Q: What does PBEsol+DMFT give for Ba2CoPO6 (space group Fm-3m) (on the lattice of Sr2CoPO6)?
A: The largest lasting magnetic moment of any d shell in the paramagnetic regime is 3.725 μ_B and the largest instantaneous d-shell moment m$_{inst}$ is 3.756 μ_B.